DFT results

Compound, Symmetry, Case, Functional, Remark, Result
orthorhombic LaAsTe(001) on rhombohedral MgTiO3(0001), -, -, r2SCAN+rVV10, -, ideal work of separation (W_sep) 1.02 J m⁻²; d_min (film–substrate) 2.58 Å; dipole-induced potential shift at the interface 1.30 eV
"tetragonal AlInP2(100) [zincblende (110)] on tetragonal SnO2(110), coincidence cell 3", -, -, r2SCAN+rVV10, -, ideal work of separation (W_sep) 1.79 J m⁻²; d_min (film–substrate) 1.68 Å; dipole-induced potential shift at the interface -0.846 eV
"fcc Cu(111) on orthorhombic Ca2Si(100), coincidence cell 2", -, -, r2SCAN+rVV10, this method failed a lab check: work of separation, ideal work of separation (W_sep) 1.34 J m⁻²
AuAs2, C2/c, "partner: MgO(001), face: (1 0 0)", r2SCAN+rVV10, -, interfacial adhesion work with MgO(001) computed using r2SCAN+rVV10 0.48 J m⁻²; Wad/W_coh with MgO(001) (r²SCAN+rVV10) 0.41; interfacial energy with MgO(001) (r2SCAN+rVV10) 1.37 J m⁻²